Computed values

formula, symmetry, case, method, remark, defect formation enthalpy ΔH_f [eV]
BaBiLa, "I4/mmm, No. 139", "neutral lanthanum self-interstitial, 30-atom supercell, referenced to the pure elements", vdW-DF, doubtful: it includes the strain energy of another functional's geometry, 2.67
CoNb2Rh, "P4/mmm, No. 123", "neutral niobium-on-cobalt antisite, 32-atom supercell, referenced to the pure elements", PET-OMat-S (machine-learned potential), -, 0.88
InGa6As4Sb3, P1, "neutral Sb-on-As antisite (site 1 of 4), 28-atom cell, from the pure elements", PET-OMat-S+D3(BJ) (machine-learned potential), -, 0.39
BiCu2Sc2, "P4/mbm, No. 127", "neutral missing copper atom, 30-atom supercell, referenced to the pure elements", PBEsol, -, 0.63
ordered Sn0.4375Si0.0625Ge0.5, "P1, No. 1", "neutral fluorine in an interstitial position, 32-atom supercell, referenced to the pure elements", HSE06, doubtful: it includes the strain energy of another functional's geometry, -2.44
S8Ta2VW, "Pmm2, No. 25", "neutral missing tantalum atom (site 2 of 2), 24-atom supercell, referenced to the pure elements", r2SCAN+D3(BJ), doubtful: it includes the strain energy of another functional's geometry, 6.04
Bi2Pd4Sb2Sr3, "P-3m1, No. 164", "neutral missing palladium atom (3-fold site), 44-atom supercell, referenced to the pure elements", rev-vdW-DF2, doubtful: it includes the strain energy of another functional's geometry, 0.76
OSeU, "P4/nmm, No. 129", "neutral missing selenium atom, 24-atom supercell, referenced to the pure elements", HSE06, doubtful: it includes the strain energy of another functional's geometry, 3.03